Simulation summary

acetone adsorbed on Ru(0001), with a quarter layer of O in hcp hollows (2×2), associative (non-dissociative) adsorption at 0.99 nm⁻²; r2SCAN+rVV10; shortest bond from adsorbate O to surface Ru: 2.11 Å; largest change in C-O bond length on adsorption: 0.023 Å; largest change in C-C bond length on adsorption: -0.021 Å